CsUF<sub>6</sub> (cesium hexafluorouranate(V)) (R-3, no. 148), (11-20) surface; r2SCAN+rVV10; E<sub>vac</sub> − E<sub>VBM</sub> 6.56 eV
Cu<sub>3</sub>Ga<sub>2</sub>(SeO<sub>3</sub>)<sub>6</sub> (P2<sub>1</sub>/c, no. 14); r²SCAN; ρ<sub>calc</sub> 4.77 g cm⁻³; energy relative to competing phases -4 meV per atom; cohesive energy 3.90 eV/atom
Aurivillius-phase strontium bismuth titanate (Cmc2<sub>1</sub>, no. 36); r²SCAN (remark: with most of the surface rearranged); particle flatness (Wulff model) 1.11; average surface energy γ<sub>avg</sub> of the Wulff particle 0.90 J m-2
HfZrO4 (P21212); HSE; calculated minimum direct band gap 6.11 eV; calculated energy gap including spin-orbit interaction 6.10 eV; ρ<sub>calc</sub> 7.49 g cm⁻³; energy relative to competing phases 29 meV per atom
TeSe4 (Cc); r2SCAN+rVV10; cell volume per atom 32.3 Å3/atom
CaNiAs (I4<sub>1</sub>md, no. 109); r²SCAN; net magnetization 0.00 Bohr magnetons per atom
Er3CuAl3Si2 (P-62m), (20-21) surface; DFT-LDA; γ<sub>surf</sub> 1.58 J m-2
Mg<sub>4</sub>TiN<sub>4</sub> (Cmcm, no. 63); evGW0; calculated band-gap energy 3.62 eV
CsSbSe<sub>2</sub> (P2<sub>1</sub>/c, no. 14); r²SCAN; bulk modulus B 16 GPa
Ba<sub>3</sub>In<sub>2</sub>WO<sub>9</sub> (P-3m1, no. 164); HSE; calculated minimum direct band gap 4.02 eV; calculated energy gap including spin-orbit interaction 3.90 eV; ρ<sub>calc</sub> 7.46 g cm⁻³; energy relative to competing phases 9 meV per atom
(0001) LaSc<sub>2</sub>Cu<sub>9</sub> surface (R-3m, no. 166); the study of adsorption in HSE06+D4 (starting from r2SCAN's structures); E<sub>ads</sub> of COOH (HSE06+D4) -2.01 eV; E<sub>ads</sub> of HCOO (HSE06+D4) -2.90 eV; HSE06-D4 relative adsorption energy ΔΔE_ads(COOH − HCOO) 0.887 eV
Ti2Ge (Pnma), (103) surface; r²SCAN; E<sub>vac</sub> − E<sub>F</sub> 3.86 eV